Simulation summary

| Formula | Space group | Case | Functional | Remark | Result |
|---|---|---|---|---|---|
| L12-ordered Fe3Pt | - | iron-site indium, 1 in every 24 substituted | DFT (PBEsol) | - | lattice constant a 3.694 Å; mean distance from the doped site to its 12 nearest neighbours 2.701 Å; change in volume per atom 1.715 % |
| Ca2Ni2Zn | Immm | neutral calcium-on-zinc antisite, 40-atom supercell, elemental reference states | BLYP | doubtful: it includes the strain energy of another functional's geometry | formation energy 1.77 eV |